Calculated properties

- W(110) slab with a p(2×1) array of O adatoms in threefold-coordinated hollows (½ monolayer), O atom (in O2Ru; bonded to Ru, and to 2 W of the surface) of reacted RuO4 (split into O2Ru (on W) and 2 × O (on W)), adsorbed at a surface density of 0.88 × 10¹⁴ per cm²: r2SCAN+rVV10 (remark: other products may be lower) d_O-Ru 1.96 Å, shortest O–W_surf bond distance 2.04 Å, longest O–W bond length to the surface 2.15 Å, z − z(top heavy atom of the adsorbate-free surface) 0.5 Å
- Ge(100)-(2×1), with one Cl on each dimer atom, O atom (in O4Ru; bonded to Ru, and to Ge of the surface; one of 2 alike) of reacted RuO4 (inserted into a surface bond), coverage 0.78 per nm²: r2SCAN+rVV10 (remark: other products may be lower) d_O-Ru 1.90 Å, length of the O-Ge bond to the substrate 1.81 Å, z − z(top heavy atom of the adsorbate-free surface) -0.8 Å
- TiN(111) with a full NH adlayer extending the nitrogen sublattice, O atom (bonded to Ru; accepting an H bond from N; one of 2 alike) of intact adsorbed RuO4, adsorbed at a surface density of 1.08 × 10¹⁴ per cm²: r2SCAN+rVV10 (remark: an idealized termination; a bond of the surface opens) d_O-Ru 1.71 Å, H···A hydrogen-bond length (accepted from N) 2.17 Å, z − z(top heavy atom of the adsorbate-free surface) 3.0 Å